{"formula": "O3 adsorbed on Rh(211) precovered with 7.5 O per nm²", "case": "1.07 nm² cell", "xc": "optB88-vdW//rev-vdW-DF2", "remark": "the same calculation in rev-vdW-DF2 missed its lab check on clean surfaces; a stray imaginary mode, so a lower structure may lie near; an adsorbed state may be short-lived; it may split as it lands", "adsorption energy, with more negative values meaning stronger binding [eV]": -2.08, "weakening of adsorption relative to the clean surface (positive if weaker) [eV]": 1.04}
{"formula": "adsorbate-free Mo(110)", "case": "band of the in-plane vibration of H bonded to three Mo (mixed with the up-and-down vibration of H bonded to three Mo; the lower in wavenumber of 2 such; one mode per cell) at the reacting site before the step NMe2* + H* → HNMe2 (earlier: HNMe2 dissociates at a bond to H), cell area 1.1 nm²", "xc": "r²SCAN+rVV10", "remark": "such values missed their lab check in r2SCAN+rVV10", "harmonic vibrational frequency [cm^-1]": 783, "harmonic wavenumber after deuteration (H → D) [cm^-1]": 554}
{"formula": "amorphous indium gallium zinc oxide with an atomic ratio of In:Ga:Zn = 3:1:2", "case": "O atom (neighbours Ga at 1.84 Å (which has 4 O), Zn at 2.00 Å (4 O), In at 2.25 Å (6 O)), quenched structure 5, no defects, broadening of 1 eV, energy axis shifted so the ZnO peak matches experiment", "xc": "r²SCAN with half a core hole", "remark": "not checked against measurements; a learned potential made the glass", "O K-edge XANES peak height (absolute cross section, peak 1 of 2) [Mb]": 1.26, "absolute height of the 2nd of 2 peaks in the oxygen K-edge absorption spectrum [Mb]": 0.89}
{"formula": "4H-silicon carbide", "case": "Pt interstitial, 4H polytype, charge -1, spin 1/2, about C1 symmetry, nucleus: C with 3 Si at 1.79 to 1.91 Å and 1 Pt at 2.02 Å, 2.39 Å from the atom with the most spin", "xc": "r²SCAN on HSE06 geometries", "remark": "in a test radical the isotropic part was over 25% off the all-electron value", "isotropic ¹³C hyperfine coupling constant [MHz]": 33.2, "axial component b of the carbon-13 hyperfine tensor (A∥ = a + 2b) [MHz]": 8.87}
{"formula": "OH-terminated α-cristobalite SiO2(101) with 4.9 single Si-OH groups per nm²", "case": "gain peak (mostly the O-H stretch of hydrogen-bonded OH bonded to Si) in the infrared difference spectrum (after less before, reacting groups only, field normal to the surface, 20 cm-1 line width) of the step O-H* + MoCl5 → O-MoCl4* + HCl, cell area 1.6 nm²", "xc": "r²SCAN+rVV10", "remark": "such values missed their lab check in r2SCAN+rVV10; the product may have lower forms", "harmonic vibrational frequency [cm^-1]": 3630}
{"formula": "non-crystalline In-Ga oxide of metal composition In:Ga = 2:1", "case": "O atom (bonded to 3 In; 2.95 Å from the defect) at an O vacancy holding two H (charge 0; as two H on metals; the missing O was bonded to 1 In and 2 Ga; nearest metals Ga at 2.0 Å, Ga at 2.1 Å, In at 2.4 Å, In at 2.9 Å and Ga at 3.6 Å)", "xc": "DFT-r2SCAN", "remark": "not checked against measurements; a learned potential made the glass; with the core hole its sign may differ", "initial-state O 1s core-level binding energy shift relative to the O average in the defect-free film [eV]": 0.16, "ΔE_B(O 1s, initial state) with respect to the same site in the defect-free cell [eV]": -0.05}
{"formula": "m-hafnium oxide", "case": "S–Ba defect pair (S_O–Ba_Hf), lowest-energy configuration for each charge state", "xc": "DFT-HSE06", "remark": "not checked against measurements", "lowest principal value of the elastic dipole tensor for q = -2, E_F = E_VBM (positive = expansive) [eV]": 15.7, "middle eigenvalue of the elastic dipole tensor, charge state -2, E_F at the valence band maximum (positive for lattice expansion) [eV]": 39.5, "elastic dipole tensor, max. principal value (q = -2, E_F at VBM, > 0 for expansion) [eV]": 49.7}
{"formula": "SiO2 on Si0.75Ge0.25(110) coherently strained to Si", "case": "Si dangling bond (backed by three Si, a centre of the Pb family) with added O near the interface, 0.8 Å from interface 2 on the Si0.75Ge0.25 side", "xc": "DFT-r2SCAN", "remark": "one site in one model; the site was built around H, so may be tight; a lower structure may be missing; the passivant also bonds to other atoms; a nearby site is lower; a lower state of another sort isn't counted; not checked against measurements", "energy gain on capture of a free O atom (positive if bound) without change of the charge state -1 [eV]": 5.51}
{"formula": "reaction Ru(C6H6)(chd)* → Ru(cyclo[CH2CHCHCHCHCH])(C6H6)* + H* on Ru(0001)", "case": "chd: 1,3-cyclohexadiene", "xc": "harmonic transition-state theory on RPBE//rev-vdW-DF2", "remark": "an adsorbate's ring lies on the surface, and has nearly left its metal", "log10 of the backward rate constant in site⁻¹ s⁻¹ at 300 °C and unit coverages": -4.0}
{"formula": "Mo(PF3) surface species on a Mo5Si3(110) slab with silicon termination", "xc": "rev-vdW-DF2", "remark": "a ligand is bound by another atom than usual", "total net Bader charge summed over the adsorbate atoms [e]": -0.20, "adsorbate-induced work function change, one adsorbate per 1.01 nm² [eV]": -0.11, "largest harmonic frequency of the adsorbed species [cm^-1]": 795}
{"formula": "non-crystalline In-Ga oxide of metal composition In:Ga = 1:5", "case": "O atom (bonded to 1 In and 2 Ga; 2.99 Å from the defect) at an O vacancy holding one H (charge +1; as H on metal; the missing O was bonded to 3 Ga; nearest metals Ga at 1.9 Å, Ga at 2.2 Å, Ga at 2.5 Å, Ga at 3.4 Å and Ga at 3.4 Å)", "xc": "DFT-r2SCAN", "remark": "not checked against measurements; a learned potential made the glass; includes a lasting rearrangement of the glass; without the cell's charged background, about 0.2 eV higher per unit of positive charge; with the core hole its sign may differ", "initial-state O 1s core-level binding energy shift relative to the O average in the defect-free film [eV]": -0.18, "ΔE_B(O 1s, initial state) with respect to the same site in the defect-free cell [eV]": 0.53}
{"formula": "non-crystalline In-Zn oxide of metal composition In:Zn = 1:5", "case": "O atom (bonded to 5 Zn; to 4 Zn without the defect; 2.70 Å from the defect) at an O vacancy (charge 0; the missing O was bonded to 4 Zn; nearest metals Zn at 1.6 Å, Zn at 1.8 Å, Zn at 1.8 Å, Zn at 2.2 Å and Zn at 2.7 Å)", "xc": "DFT-r2SCAN", "remark": "such values missed their lab check; a learned potential made the glass; it may ionize in a larger cell", "¹⁷O QCC (C_Q) [MHz]": 3.05, "asymmetry parameter of the nuclear quadrupole interaction": 0.52}
{"formula": "initially bare Cu(111), then modified (added F: 6.1 per nm²)", "case": "recoil ejection of Cu from the surface, kick along the outward normal to the Cu atom, which has 9 Cu-Cu and 1 Cu-F bonds to the surface and lies 1.44 Å below the highest atom, 0.66 nm² cell at 0 K, one trajectory after a recoil of 5.739 eV", "xc": "r²SCAN molecular dynamics", "remark": "may be off, as the trajectory didn't conserve energy well", "height gained by the copper atom after 14.01 fs [Å]": 0.57, "height gained by the copper atom after 25.89 fs [Å]": 1.01, "height gained by the copper atom after 41.42 fs [Å]": 1.54, "height gained by the copper atom after 58.59 fs [Å]": 2.07, "height gained by the copper atom after 74.61 fs [Å]": 2.50, "height gained by the copper atom after 97.49 fs [Å]": 3.04}
{"formula": "bare α-Al2O3(0001)", "case": "Cl atom (bonded to Nb, and to Al of the surface; one of 3 alike) of intact adsorbed NbCl5, coverage 0.73 per nm²", "xc": "r²SCAN+rVV10", "remark": "at best metastable, as a reacted form is lower", "Cl-Nb bond distance [Å]": 2.54, "Cl–Al bond length to the surface [Å]": 2.22, "vertical distance above the highest heavy atom of the adsorbate-free surface [Å]": 2.4}
{"formula": "monoclinic zirconia", "case": "Cl–C defect pair (Cl_O–C_O), charge 0, spin 1/2, on the O site with 4 Zr at a mean 2.21 Å and the O site with 3 Zr at a mean 2.09 Å, about C1 symmetry, nucleus: O with 3 Zr at 2.04 to 2.18 Å, 4.27 Å from the atom with the most spin", "xc": "DFT-HSE06", "remark": "this charge is never the stable one", "smallest-magnitude principal value of the ¹⁷O hyperfine tensor [MHz]": -2.27, "¹⁷O principal hyperfine coupling constant (middle by magnitude) [MHz]": -2.33, "largest-magnitude principal value of the ¹⁷O hyperfine tensor [MHz]": -8.94, "A_iso^core(¹⁷O) [MHz]": 1.70}
{"formula": "w-aluminum nitride", "case": "Y–B defect pair (Y_Al–B_Al), charge -1, spin 1/2, about Cs symmetry, nucleus: Y with 5 N at 2.16 to 2.62 Å, part of the defect, 3.17 Å from the atom with the most spin", "xc": "PBEsol on HSE06 geometries", "remark": "the isotropic part lacks core polarization", "⁸⁹Y isotropic hyperfine coupling constant [MHz]": -20.2, "Y-89 axial HFCC b (A∥ = a_iso + 2b) [MHz]": -0.70}
{"formula": "interstitial O atom in the subsurface layers of the Si/Ti-terminated Ti5Si3(0001) slab", "case": "2.1 O nm⁻², minimum-energy subsurface site no deeper than 2.15 Å", "xc": "BEEF-vdW on rescaled rev-vdW-DF2 geometries", "remark": "the same calculation in rev-vdW-DF2 missed its lab check on pure metals", "O absorption energy relative to H2O(g) − H2(g) (negative if exothermic) [eV]": -3.15, "energy relative to adsorbed O [eV]": -0.17}
{"formula": "V_O–H complex near the a-Al2O3/bixbyite In2O3(001) interface", "case": "in the amorphous Al2O3, 0.0 Å away from interface 2", "xc": "TASK", "remark": "one site in one model; shallow levels aren't counted; the passivant doesn't stay bonded at the defect; includes a wider rearrangement of the stack; its depth differs with its charge", "q_stable (E_F = E_VBM of bixbyite In2O3) [e]": 3, "thermodynamically stable charge state q at E_F = E_c of bixbyite In2O3 [e]": 1}
{"formula": "non-crystalline Ga-Zn oxide of metal composition Ga:Zn = 1:2", "case": "O atom (bonded to 1 Ga and 2 Zn at 1.84 to 1.90 Å), non-defective cell, melt-quench realization 3", "xc": "r²SCAN with semicore states", "remark": "such values missed their lab check; a learned potential made the glass", "¹⁷O QCC (C_Q) [MHz]": 5.26}
{"formula": "isolated Br atom on free-standing 1L h-BN with a hexagonal six-atom pore whose 6 rim atoms are each bonded to one H", "case": "saddle-point configuration for penetration", "xc": "RPBE-D3(0) on r²SCAN+rVV10 geometries", "M_tot (spin) [Bohr magnetons]": 1}
{"formula": "Mo3Si", "sg": "Pm-3n", "case": "Fe migration by the interstitial mechanism", "xc": "DFT-r2SCAN", "remark": "not checked against measurements", "3D migration barrier [eV]": 0.92, "solution energy at the highest saddle point, relative to bulk Fe [eV]": 6.20}
{"formula": "bilayer of GaSe-type GaInS2 (S-In-Ga-S from the bottom) on SnS2 in AbC BaaB stacking", "case": "site order bottom to top, uppercase = anion, coherently strained layers", "xc": "r²SCAN+rVV10", "remark": "not checked against measurements", "E_VBM − E_vac (top-side vacuum, k at 0.28 of Γ→K) [eV]": -6.333, "proportion of the valence-band-edge state localised in layer 1 from the bottom [%]": 14, "proportion of the valence-band-edge state localised in layer 2 from the bottom [%]": 86, "E_CBM at M w.r.t. the vacuum above the top surface [eV]": -4.824, "layer-resolved CBM weight (layer 1, numbered bottom to top) [%]": 98, "layer-resolved CBM weight (layer 2, numbered bottom to top) [%]": 2}
{"formula": "amorphous indium gallium zinc oxide with an atomic ratio of In:Ga:Zn = 1:4:1", "case": "12 Zn atoms, non-defective cell, melt-quench realization 5", "xc": "LAK on r²SCAN geometries", "remark": "such values missed their lab check; a learned potential made the glass", "all-site mean magnitude of C_Q (eQV_zz/h) for ⁶⁷Zn [MHz]": 24.0, "mean zinc-67 quadrupolar coupling magnitude C_Q for the 7 atoms with 4 oxygen nearest neighbours [MHz]": 26.6, "mean zinc-67 quadrupolar coupling magnitude C_Q for the 5 atoms with 5 oxygen nearest neighbours [MHz]": 20.2}
{"formula": "AlN:Pb (P63mc, [Pb] = 1.3×10²¹ cm⁻³, 2.78% of Al sites)", "case": "neutral dopants in a periodic supercell, undoped r2SCAN lattice parameters, without SOC", "xc": "DFT-r2SCAN", "remark": "not checked against measurements", "doping-induced shift of the lowest level of the split valence band edge (minority spin) [eV]": -0.513, "spectral weight of the lowest-energy component of the split valence band maximum in the minority-spin channel [%]": 10, "energy shift on doping of the second-lowest component of the split valence band maximum in the minority-spin channel [eV]": 0.026, "spectral weight of the 2nd-lowest sublevel of the split VB edge for minority spin [%]": 85}
{"formula": "interstitial N2 molecule in amorphous In-Ga-Zn oxide (In:Ga:Zn = 5:1:6)", "case": "void-adjacent site where it sits as molecular N2 in charge state 0, one N bonded to Zn at 2.49 Å and the other to no metal, E_F at the CBM, relative to N2 gas", "xc": "HSE06 (relaxed in HSE06)", "remark": "a learned potential made the glass; not checked against measurements; without dispersion; one site in one model", "formation energy in charge state 0 [eV]": 0.91}
{"formula": "non-crystalline Ga-Zn oxide of metal composition Ga:Zn = 1:1", "case": "O atom (bonded to 1 Ga and 2 Zn at 1.82 to 1.93 Å), non-defective cell, melt-quench realization 6", "xc": "LAK on r²SCAN geometries", "remark": "such values missed their lab check; a learned potential made the glass", "¹⁷O QCC (C_Q) [MHz]": 4.57}
{"formula": "Si–N bond cleavage by aqueous HF2⁻ in the silicon nitride cluster model Si(OH)3-NHSiH3", "case": "without additional explicit water molecules, etchant 1 mol L⁻¹, associative route", "xc": "DLPNO-CCSD(T)/CBS//B3LYP-D4 plus ωB97M-V/SMD solvation", "remark": "this method missed its lab check; the change with temperature is unreliable; with so few waters the barrier may be far off; ωB97M-V's Si-N barriers are far below those from measured etch rates", "log10 k (Eyring, per bond, k in s⁻¹, 80 °C, 1 M etchant)": 6.0}
{"formula": "cubic yttrium oxide", "sg": "No. 206", "case": "vanadium-for-Y substitution, yttrium site having 6 oxygen neighbours, mean distance 2.28 Å, excess of spin-up over spin-down worth 1 μB at charge +1 and 2 μB at charge 0", "xc": "DD-r²SCAN", "remark": "a real capture probably passes through an excited state; the carrier changes its orbital on the way; the host also self-traps holes; such barriers missed their lab check, and real ones can be far lower", "nonradiative hole capture barrier in the Marcus approximation, charge state 0 before capture [eV]": 0.54}
{"formula": "Ge(111), with one H on each top Ge atom", "case": "etch step (*Ge)SiHCl2 → *GeH + SiCl2(g) (SiCl2 leaving), 1.25 nm² cell", "xc": "r²SCAN+rVV10", "remark": "its k-points omit Γ, so the gap may be too wide", "slab valence band maximum (VBM) including surface states, relative to vacuum, before reaction [eV]": -4.91, "slab conduction band minimum (CBM) including surface states, relative to vacuum, before reaction [eV]": -3.42, "highest occupied energy level of the slab relative to vacuum after the reaction step and removal of any gaseous product [eV]": -4.69}
{"formula": "N at the Σ5 (001) twist grain boundary in fcc Ir", "case": "interstitial, 1.35 solute atoms per nm²", "xc": "PBEsol + Landauer transport", "remark": "the same calculation in r2SCAN missed its lab check on pure metals' clean boundaries; may not be converged", "added area-specific resistance vs. the undoped boundary [fΩ m²]": -0.013, "area-normalized resistance [fΩ m²]": 0.588, "average electron reflection coefficient [%]": 54.6, "specific Landauer conductance (per unit area) [×10¹⁵ S/m²]": 0.9274}
{"formula": "monoclinic gallium oxide", "case": "P-for-O substitution, O sublattice position coordinated by 3 Ga atoms, mean separation 1.91 Å, total spin magnetization 1 μB (charge state +2), 0 μB (charge state +1), metastable state of the +1 defect", "xc": "DD-r²SCAN", "remark": "one charge is never the lowest (negative U); the host also self-traps holes; such barriers missed their lab check, and real ones can be far lower", "classical thermal barrier for hole capture from the 1D configuration-coordinate model, starting charge state +1 [eV]": 0.70, "nonradiative hole capture barrier in the Marcus approximation, charge state +1 before capture [eV]": 0.52}
{"formula": "amorphous indium gallium zinc oxide with an atomic ratio of In:Ga:Zn = 3:1:1", "case": "Zn atom (neighbours O at 1.88, 1.91 and 1.93 Å; nearest metal In at 3.02 Å), non-defective cell, melt-quench realization 6", "xc": "r²SCAN ΔSCF", "remark": "not checked against measurements; a learned potential made the glass", "Zn 2p chemical shift in binding energy, referenced to the average of all Zn sites in the defect-free film [eV]": 0.85}